Simulation summary

the reaction Mo((CH3)3CN)2Cl2* + BH2* → Mo((CH3)3CN)2Cl* + BH2Cl* on Mo(110) was studied in harmonic transition-state theory on rev-vdW-DF2 (remark: this method missed its lab check on barriers), where its log10(kf/s⁻¹) at 200 °C, per site at unit coverages equals 2.2, its log10(kf/s⁻¹) at 300 °C, per site at unit coverages equals 3.9, its log10(kf/s⁻¹) at 400 °C, per site at unit coverages equals 5.1 and its log10 of the reverse rate constant in s⁻¹ at 300 °C, per site at unit coverages equals 11.1.